Computed values

## orthorhombic (Pca2_1) Hf0.5Zr0.5O2(001) ferroelectric capacitor with O-terminated IrO2(100) electrodes at zero bias, 8 cation planes thick, ordered alloy, rutile IrO2 strained to fit the film, abrupt single-domain model, polarization counted from cubic fluorite, with 1/2 O added and 1/2 H added for each outermost cation at its top interface, polarized toward the top interface, at the interface that the polarization points away from
r2SCAN+rVV10 results
remark: not checked against measurements; the film reconstructed here
areal density of contacts from the film's Hf to the electrode's Ir: 6.3 per nm²
shortest length of contacts from the film's Hf to the electrode's Ir: 3.09 Å
mean length of contacts from the film's Hf to the electrode's Ir: 3.28 Å

## Ga2O3 in the amorphous phase, Ga atom (bonded to 3 O and 1 H; to 4 O without the defect; 1.70 Å from the defect) at an O vacancy holding one H (charge +1; as H on metal; the missing O was bonded to 3 Ga; nearest metals Ga at 1.7 Å, Ga at 1.9 Å, Ga at 2.8 Å, Ga at 2.9 Å and Ga at 3.2 Å)
r²SCAN results
remark: not checked against measurements; a learned potential made the glass; without the cell's charged background, about 0.2 eV higher per unit of positive charge; with the core hole its sign may differ
initial-state Ga 1s binding-energy shift (relative to its element's mean in the defect-free film): 0.29 eV
initial-state Ga 1s binding-energy shift (relative to the same atom without the defect): 0.53 eV

## Zn2SnO4 (P4122) containing 7.7×10²⁰ cm⁻³ substitutional F on O sites (1.56% site fraction), periodic array of neutral dopants, site beside 3 Zn and 1 Sn, at the undoped r2SCAN lattice, site symmetry 1, no SOC
TASK on r2SCAN geometries results
remark: the same calculation in HSE06 missed its lab check; another form is close in energy, and other methods may prefer it
rise of the absorption edge (undoped host with as many electrons in rigid bands): 0.881 eV
optical effective mass (undoped host with as many electrons in rigid bands): 0.416 m_e
unscreened plasma energy (undoped host with as many electrons in rigid bands): 1.60 eV

## adsorbate-free Rh (111) facet, F atom (bonded to S; one of 2 alike) of intact adsorbed SF4, adsorbate coverage of 1.01 per nm²
r2SCAN ΔSCF on r2SCAN+rVV10 geometries results
remark: not checked against measurements
core-level F 1s binding-energy shift (relative to F bonded to S in gaseous SF4, F-S 1.56 Å, after adding the adsorbate-free surface's work function): -5.17 eV
initial-state part of the F 1s shift (relative to F bonded to S in gaseous SF4, F-S 1.56 Å, after adding the adsorbate-free surface's work function): -1.69 eV
final-state (screening) part of the F 1s shift (relative to F bonded to S in gaseous SF4, F-S 1.56 Å, after adding the adsorbate-free surface's work function): -3.48 eV

## β-Si3N4(0001) covered with OH (6.0 nm⁻²) and NH (6.0 nm⁻²), band of the Si-O stretch of OH bonded to Si (the higher in wavenumber of 2 such; one mode per cell), in-plane cell area of 1.5 nm²
rev-vdW-DF2 results
remark: such values missed their lab check in r2SCAN+rVV10
harmonic wavenumber: 918 cm-1

## Ge-N bond breaking by aqueous H3PO4 etchant on surface-oxidized Ge nitride (surface cluster model GeF3-NHGe(OH)3), 3 additional explicit H₂O, etchant at 1 mol L⁻¹, associative reaction path
ωB97M-V/SMD//B3LYP-D4 results
remark: this method missed its lab check; no saddle was found, so a constrained structure stands in for it
Gibbs energy of the first transition state relative to the separated reactants (Ge-O forms and H transfer, 25 °C): 23.0 kJ/mol

## decomposition of surface-bound SiH(CH3)3 to surface-bound Si(CH3)3 and H on Mo(110) with 10.7 coadsorbed O atoms per nm², in-plane cell area 1.12 nm²
rev-vdW-DF2 results
remark: this method missed its lab check on clean surfaces' barriers; the layer has a lower arrangement that the search missed; the barrier may be too high, as the path starts above the reactants' lowest state; the saddle has no imaginary mode on a rigid slab
activation barrier from the adsorbed reactant: 0.91 eV

## individual Zn atom on the (100) surface of Al
RPBE results
remark: the same calculation in r2SCAN+rVV10 missed its lab check on barriers
hopping diffusion barrier in the easiest direction: 0.537 eV
barrier for exchange with a surface atom: 0.351 eV

## SiCl4* scission to SiCl3* + Cl* on Si-terminated TaSi2 (10-12) precovered by 7.9 Cl nm⁻², in-plane cell area 1.53 nm²
rev-vdW-DF2 results
remark: this method missed its lab check on clean surfaces' barriers; the layer has a lower arrangement that the search missed; the barrier may be too high, as the path starts above the reactants' lowest state; the surface itself rearranges; counts from the reactant's rearranged layer; the top may be too high, as its layer is in a higher form than the reactant's; may include a further rebuilding of the surface; DFT didn't follow the whole path
energy of the transition state relative to the gas-phase reactant: 1.79 eV
energy of the transition state less that on the clean surface, both relative to the gas: 1.71 eV

## neutral La atom interacting with a neutral Pb atom in vacuum, lowest-energy electronic solution found, classical scattering integral over the repulsive part of the pair potential, energy as ECM
scalar-relativistic r2SCAN results
remark: not checked against measurements
momentum-transfer cross section (at 100 eV): 6.46 Å²
momentum-transfer cross section (at 300 eV): 4.11 Å²
momentum-transfer cross section (at 1000 eV): 2.37 Å²
momentum-transfer cross section (at 3000 eV): 1.32 Å²

## vapor-phase conversion of ReF6 to Re(N(CH3)2)F5 by ligand exchange with SiH3N(CH3)2 (byproduct SiH3F)
r2SCAN-D4 on a saddle from the learned potential OrbMol-v2 results
remark: not checked against measurements; DFT didn't confirm this saddle; strong spin-orbit coupling is left out
transition-state electronic energy relative to the separated reactants (doublet path): -20.8 kJ/mol

## GaN [P63mc], interstitial Na at the threading mixed (a+c) dislocation, Burgers vector 1/3⟨11-23⟩, line along [0001], glide plane (1-100), lowest core structure found, one defect per 10.4 Å of line
r²SCAN results
distance from Na to its nearest atom (at the core, charge +1): 2.16 Å
Löwdin charge of Na (at the core, charge +1): 0.84 e
distance of its best site from the core's centre (charge +1): 2.4 Å
excess Voronoi volume of its best site in the clean core (charge +1): 8.1 %

## bond scission in Al(CH3)3* to give Al(CH3)2* and CH3* on Al-terminated Al3Ti(110) with a pre-existing Ti adlayer of 17.9 atoms per nm², in-plane cell area 1.4 nm²
harmonic transition-state theory on optB88-vdW//rev-vdW-DF2 results
remark: the same calculation in rev-vdW-DF2 missed its lab check on clean surfaces' barriers; the surface itself rearranges; the program warned about an electronic state; no saddle was found on the path
log10 of the reaction probability per collision from the gas (300 °C): 0.0

## the aqueous oxidation of the Ge-Ge bond of Ge(SiH3)2(OH)-GeH3 (a cluster model of SiGe) by H2O2, 3 further explicit waters, etchant at 1 mol/L, one-step oxidation
LC-ωPBE-D3(BJ)/SMD//B3LYP-D4 results
remark: this method missed its lab check; ωB97M-V's barriers for Ge and SiGe are far above those from measured etch rates
Gibbs energy barrier at 25 °C (largest rise from the reactants or any minimum reached first): 169.3 kJ/mol
log10 of the Eyring rate per bond in s⁻¹ (25 °C, 1 mol/L of etchant): -16.9

## GaSb:In (F-43m, N_In = 5.5×10²⁰ cm⁻³, 3.12% of Ga sites), non-SOC calculation, ordered array of charge-neutral dopants, undoped r2SCAN+rVV10 cell parameters
r²SCAN results
remark: not checked against measurements
number of free carriers per dopant in the host's bands: 0.00

## hydroxylated monoclinic HfO2(-111) slab carrying 2.3 bridging and 2.3 terminal OH groups per square nanometer, band of the skeletal bend at Si bonded to two C, N and O (2 modes per cell) at the reacting site after the step O-H* + SiMe2(NMe2)2 → O-SiMe2(NMe2)* + HNMe2, in-plane cell area of 1.3 nm²
PBEsol results
remark: not checked against measurements; the product may have lower forms; less sure, as it couples to atoms that were held
infrared intensity (per cell, field normal to the surface): 1.3 km/mol

## a-InGaZnO (In:Ga:Zn = 3:1:2), In atom (bonded to 5 O; to 6 O without the defect; 2.28 Å from the defect) at an O vacancy with one H 2.3 Å away (charge -1; as H on metal; the missing O was bonded to 3 In and 1 Ga; the metals nearest to the vacant site are Ga at 1.8 Å, In at 2.1 Å, In at 2.3 Å, In at 2.7 Å and Zn at 3.0 Å)
HSE06 on r2SCAN geometries results
remark: such values missed their lab check, which had only other elements; a learned potential made the glass; the structure isn't a minimum in HSE06; it may ionize in a larger cell; metals trap two of the electrons, and in HSE06 such forms are almost never as stable as charge +1; the sign means little, as η is near 1
quadrupole coupling C_Q of ¹¹⁵In: -123 MHz

## gas-phase ligand exchange Ni(CH2CHCH2)Cp + SiF4 → NiCpF + SiF3CH2CHCH2
PBE0-D3(BJ)//ωB97X-D3(BJ) results
remark: not checked against measurements
reaction enthalpy at 298 K: 110.0 kJ/mol

## polar orthorhombic ZrO2 with Ce substituting for 6.25% of the cations, film orientation (001), biaxial strain +2%, one Zr30Ce2O64 SQS, switching path: uniform, via tetragonal
PBEsol results
remark: the same calculation in r2SCAN+rVV10 missed its lab check; the tetragonal structure is no minimum here, so the path may pass by others; real films switch at far lower fields
intrinsic coercive field from the path's steepest slope (forward): 7.8 MV/cm
intrinsic coercive field from the path's steepest slope (backward): 7.9 MV/cm

## bare Si(100), with buckled dimers (p(2×2)), F atom (in FS; bonded to S) of reacted SF4 (split into FS (on Si) and 3 × F (on Si)), coverage 0.85 per nm²
PBEsol ΔSCF on r2SCAN+rVV10 geometries results
remark: not checked against measurements; other products may be lower; less sure, as electrons probably drifted into a level that the hole pulls down
core-level F 1s binding-energy shift (relative to F bonded to S in gaseous SF4, a mean over 4 such atoms): -4.00 eV

## gaseous TeH(NEt2), name: (diethylamido)hydridotellurium
G0W0@ωB97X-D3(BJ)//ωB97X-D3(BJ) results
binding energy of occupied level 1 (counted from the highest, with levels of like energy grouped): 8.1 eV

## B_Si–H complex near the Si(001)/HfO2 interface, top interface HfO2/Si(001), no. 1, 3.1 Å on the Si side
r²SCAN results
remark: one site in one model; the passivant doesn't stay bonded at the defect; its depth differs with its charge; this method missed its lab check
O-H bond length (charge state 0): 0.978 Å
harmonic O-H stretch wavenumber (charge state 0): 3476 cm-1
anharmonic O-H stretch wavenumber (charge state 0): 3213 cm-1
harmonic O-D stretch wavenumber (charge state 0): 2531 cm-1
anharmonic O-D stretch wavenumber (charge state 0): 2392 cm-1

## zincblende GaAs, W on the Ga site (W(Ga)), neutral charge state with 1 unpaired electron
r²SCAN results
remark: rough, as the forces aren't linear in the displacement; the force constants are rough; sensitive to a small gap between the defect's levels
stretching force constant between W and As (the 4 nearest As): 10.3 eV/Å²

## melt-quenched amorphous InGaZnO4 (quench rate 270 K/ps), In atom (with a share of the trapped electrons; neighbours O at 2.10, 2.13, 2.26 and 2.47 Å; nearest metal In at 2.75 Å; 2.95 Å from the defect) at interstitial H (charge -1; as a hydroxyl; nearest metals Zn at 2.3 Å, Zn at 2.4 Å, In at 3.0 Å, Ga at 3.0 Å and In at 3.0 Å)
r²SCAN results
remark: a learned potential made the glass; metals trap two of the electrons, and in HSE06 such forms are almost never as stable as charge +1
gain of s electrons in the atom's sphere (relative to the same atom without the defect): 0.16

## amorphous indium-zinc oxide (1:2 In:Zn), H atom (neighbours Zn at 1.60 Å (which has 3 O), In at 1.82 Å (5 O); nearest O at 2.37 and 2.43 Å) at interstitial H (charge -1; as H on metal; nearest metals Zn at 1.6 Å, In at 1.8 Å, Zn at 2.4 Å, Zn at 2.9 Å and Zn at 3.1 Å)
r²SCAN results
remark: such values missed their lab check, which had only other elements; a learned potential made the glass; usually not the lowest form at this charge
quadrupole coupling C_Q of ²H: 0.099 MHz
field-gradient asymmetry η: 0.11

## ordered Sc0.125Al0.875N [No. 8], vanadium on the Al site, ordered-alloy cell, site 2a, N coordination number 4, mean interatomic distance to these N atoms 1.91 Å
DD-RSH-CAM results
remark: less sure for a partly filled d or f shell; this method missed its lab check
transition level above valence band (+2/+1): 1.42 eV
transition level below conduction band (+2/+1): 4.58 eV
transition level above valence band (+1/0): 2.46 eV
transition level below conduction band (+1/0): 3.55 eV
transition level above valence band (0/-1): 4.80 eV
transition level below conduction band (0/-1): 1.21 eV

## V_Al defect in the interface region of Al2O3 on Al0.25Ga0.75N(0001), Al0.25Ga0.75N side of interface 2, the N-face (000-1) of Al0.25Ga0.75N facing Al2O3, 4.1 Å in, 4 N neighbours
HSE06 results
remark: one site in one model; a metastable level; the defect moves or rebonds away from this site; this method missed its lab check; includes rebonding
vertical level above valence band of Al0.25Ga0.75N (charge +3 to +2): 2.19 eV
relaxation energy after the vertical transition (charge +3 to +2): 1.10 eV
vertical level above valence band of Al0.25Ga0.75N (charge +2 to +3): 0.01 eV
relaxation energy after the vertical transition (charge +2 to +3): 1.08 eV
mass-weighted displacement ΔQ between the charge states (+3/+2): 3.9 amu^½ Å

## the fourth intermediate in the aqueous cleavage of the Ge-O bond of Ge(OH)3-OGe(OH)3 (a cluster model of GeO2) by oxalic acid, 3 further explicit waters, etchant at 1 mol/L, associative path; at this point: adduct
B3LYP-D4/C-PCM results
Ge-O distance (bond to the leaving group): 1.963 Å

## zincblende AlAs, F interstitial (F(i)), net charge -1 e
HSE06 results
on-site force constant of F (softest direction): 3.5 eV/Å²
on-site force constant of F (intermediate direction): 5.7 eV/Å²
on-site force constant of F (stiffest direction): 5.8 eV/Å²

## a-InGaZnO (In:Ga:Zn = 1:3:6), Zn atom (bonded to 5 O; 3.57 Å from the defect) at an O vacancy with one H 3.7 Å away (charge -1; as H on metal; the missing O was bonded to 1 Ga and 3 Zn; the metals nearest to the vacant site are Ga at 1.3 Å, Ga at 1.7 Å, Zn at 2.3 Å, Zn at 3.3 Å and Zn at 3.4 Å)
r²SCAN results
remark: such values missed their lab check; a learned potential made the glass; metals trap two of the electrons, and in HSE06 such forms are almost never as stable as charge +1
quadrupole coupling C_Q of ⁶⁷Zn: -25.3 MHz
field-gradient asymmetry η: 0.41

## ScAl [No. 221], free-standing [100] NW (diameter 0.76 nm), 8 atoms per unit cell, composition Al4Sc4, T = 300 K, transport along the wire axis
PBEsol on rescaled r2SCAN geometries results
remark: not checked against measurements
ballistic conductance: 3.24 G₀
ballistic conductance per cross-sectional area: 0.560 ×10¹⁵ S/m²
ratio to the bulk's ballistic conductance per area: 1.50
ratio to the bulk's conductivity (at the same constant relaxation time): 0.972
share of the ballistic conductance in the majority spin channel: 47 %

## alpha-Al2O3 [R-3c], Pt on Al's site, net spin 1 μB at charge -4 and 0 μB at charge -5
r²SCAN results
remark: it has rearranged away from the named sites; one charge is never the lowest (negative U); the same atoms are lower as another defect; an unsure charge correction; one vibration describes it poorly; such barriers missed their lab check, and real ones can be far lower
classical capture barrier from the configuration-coordinate curves (electron capture at charge -4): 0.42 eV
Marcus capture barrier (electron capture at charge -4): 0.09 eV
Marcus capture barrier (hole capture at charge -5): 1.90 eV